Simulation summary

Calculations on Li3GeAs3Te7 (R3) with DFT-r2SCAN yield an E_f of -0.36 eV atom⁻¹.
Calculations on a (01-14)-oriented surface of Ca3La3Bi2Te4 (P-3m1, #164) with r2SCAN+rVV10 yield an E_surf of 0.54 J/m^2.
With DFT-r2SCAN, we obtain for Er2PdH6 (I4/mmm, #139) (remark: 4f levels left out) a calculated band gap Eg of 0.00 eV.
Calculations on Hf3Te2 (I4/mmm, #139) with rev-vdW-DF2 yield a net magnetization of 0.00 Bohr magnetons per atom.
With DFT-r2SCAN, we obtain for TlMgGa4O8 (F-43m, #216) a net magnetization of 0.00 Bohr magnetons per atom.
With DFT-r2SCAN, we obtain for Zr6AsS4 (P-62m, #189) a density ρ of 5.77 g cm⁻³, a cohesive energy (E_coh) of 5.87 eV atom⁻¹ and an electronic DOS g(EF) of 0.463 per eV per atom.
Calculations on BaFe2O4 (P6_3, #173) with r2SCAN+U yield a net magnetization of 0.00 Bohr magnetons per atom.
Calculations on BeGeO3 (Aem2, #39) with DFT-r2SCAN yield a rigidity modulus of 50 GPa and an E of 126 GPa.
Calculations on ZrSnO4 (P2/c, #13) with DFT-r2SCAN yield a density ρ of 6.23 g cm⁻³, a formation energy with respect to competing phases of 31 meV/atom and a cohesive energy (E_coh) of 6.16 eV atom⁻¹.
With r2SCANh, we obtain for Zn2TeS (I-42d, #122) a calculated Eg (direct) of 2.59 eV, a calculated Eg (with SOC) of 2.46 eV, a density ρ of 5.09 g cm⁻³ and a formation energy with respect to competing phases of 40 meV/atom. In the lab, ZnS0.5Te0.5 (alloy) shows a band gap of 2.36 eV.
With DFT-r2SCAN, we obtain for La2O2(O2) (Immm, #71) a density ρ of 5.73 g cm⁻³, a formation energy with respect to competing phases of 78 meV/atom and a cohesive energy (E_coh) of 6.27 eV atom⁻¹.
Calculations on BeGaAlO4 (Pnma) (temperature: 300) with DFT-r2SCAN yield a largest eigenvalue of κ_lat (r2SCAN, phonon BTE, T = 300 K) of 20.15 W/mK, an isotropic average of the lattice thermal conductivity tensor at 300 K without isotopic disorder (phonon Boltzmann equation, r2SCAN meta-GGA) of 16.22 W/mK, a 4-phonon to total scattering rate ratio for heat-carrying modes (phonon BTE, r2SCAN, 300 K) of 3.2 %, a Λ at κ_cum/κL = 0.5 (r2SCAN phonon BTE, 300 K) of 67.1 nm, a κL along a at 300 K (BTE, r2SCAN) of 10.64 W/mK and a lattice thermal conductivity along the b axis at 300 K (BTE, r2SCAN) of 17.38 W/mK.
Calculations on La2VO5 (Pnma, #62) with r2SCAN+U yield a rigidity modulus of 52 GPa and an E of 135 GPa.
With HSE06 with spin-orbit coupling, we obtain for KBeSb (P6_3/mmc, #194) a DOS effective mass of electrons in the n region of 1.37 m_e and a calculated minimum direct gap minus fundamental gap of 0.38 eV.
With DFT-r2SCAN, we obtain for a (10-17)-oriented surface of La4Hf3O12 (R-3, #148) an E_surf of 1.26 J/m^2.
Calculations on Mg3PdP2 (P-4m2, #115) with DFT-HSE06 yield a calculated band gap Eg of 0.98 eV.
Calculations on ZnBe3Te4 (P-43m, #215) with DFT-HSE06 yield a net magnetization of 0.00 Bohr magnetons per atom.
Calculations on Sc2SnS4 (Fd-3m) with DFT-HSE06 yield a calculated band gap Eg of 1.38 eV.
Calculations on ThAsS (P4/nmm, #129) with r2SCAN+rVV10 yield a B0 of 107 GPa.
With AMSET without the carriers' screening of phonons (r2SCAN's bands fitted to HSE06's, with spin-orbit coupling), we obtain for CdSb2 (P21/c) a hole mobility at 300 K (AMSET) of 297 cm2/V·s, a thermoelectric power from AMSET for 10¹⁹ holes/cm³ at 300 K of 229 μV K⁻¹, a μh (AMSET, 300 K, second-best axis) of 146 cm2/V·s, a 1/τ_POP (holes, pure crystal, 300 K) of 20.3 per ps, a relative contribution of polar optical phonons to hole scattering in the pure crystal at 300 K of 85 % and a p-type conductivity at p = 10¹⁹ cm⁻³ and 300 K (AMSET) of 282 S/cm.
With r2SCANh, we obtain for ScAl7P8 (P-4m2, #115) an E_f of -0.80 eV atom⁻¹.
Calculations on Sb4TeS5 (Pmn2_1, #31) with an optimally tuned hybrid (PBE-based, with a spin-orbit correction) yield a min. direct gap minus Eg (optimally tuned hybrid DFT) of 0.12 eV.
Calculations on K2PtTe (P6_3/mmc, #194) with r2SCAN+rVV10 yield a B0 of 31 GPa.
With DFT-r2SCAN, we obtain for Fe2IrAg4Au5 (P4/mmm, #123) an average volume per atom of 16.3 Å³/atom.
With BSE on r2SCAN, we obtain for (SF3)(BF4) (P2_13, #198) (element: S) an E_CBM − E_peak for the first S K-edge XANES peak (BSE) of 7.6 eV and a S K-edge linear dichroism of 0.00 Mb.
With G0W0@r2SCAN (with r2SCAN's spin-orbit coupling added), we obtain for Cs3Bi2V3O12 (R3c) a calculated direct QP gap (G₀W₀+SOC) of 4.87 eV and a calculated minimum direct gap minus fundamental gap from G0W0 with spin-orbit coupling of 0.03 eV.
With DFT-r2SCAN, we obtain for rock-salt MgC an E_f of 1.27 eV atom⁻¹.
Calculations on Na2In2Sb7As (P2_1/m, #11) with DFT-r2SCAN yield a B0 of 24 GPa.
Calculations on V2O5 (P4/n, #85) (temperature: 300) with r2SCAN+rVV10 yield a largest eigenvalue of κ_lat (r2SCAN, phonon BTE, T = 300 K) of 4.90 W/mK, an isotropic average of the lattice thermal conductivity tensor at 300 K without isotopic disorder (phonon Boltzmann equation, r2SCAN meta-GGA) of 3.85 W/mK, a 4-phonon to total scattering rate ratio for heat-carrying modes (phonon BTE, r2SCAN, 300 K) of 17.0 %, a Λ at κ_cum/κL = 0.5 (r2SCAN phonon BTE, 300 K) of 5.2 nm, a κL along a at 300 K (BTE, r2SCAN) of 4.90 W/mK and a lattice thermal conductivity along the b axis at 300 K (BTE, r2SCAN) of 4.90 W/mK. Experiment gives V2O5 (Pmmn) a thermal conductivity of 4.4 W/(m K) (298 K).
With DD-RSH-CAM with spin-orbit coupling, we obtain for Sr2PaP3 (C2/c, #15) a calculated band gap Eg of 1.10 eV.
With RPBE, we obtain for In5Pb2Te2 (P4/nmm, #129) (compare: mixture) a GGA-RPBE atomic volume of 32.99 Å³/atom and a RPBE formation energy of -0.154 eV atom⁻¹.
Calculations on a (11-23)-oriented surface of InPb2Bi (P-6m2, #187) with r2SCAN+rVV10 yield a work function Φ of 3.94 eV.